{"compound": "Rb₂PbCdF₆", "space_group": "P4/mmm", "method": "PET-MAD-S 1.6 (machine-learned potential)", "C44 [GPa]": 8.59}